With HSE06@PBE, we obtain for an atomically thin sheet of MoWSe4 (Pmma, #51) (2 layers) an electron affinity of 3.55 eV.
In the lab, HfO2 (phase not stated) shows an electron affinity of 2.7 eV. Calculations on the (100) surface of HfO2 (Pca21) (7.9 Å film) with HSE06@PBE yield an electron affinity of 2.43 eV.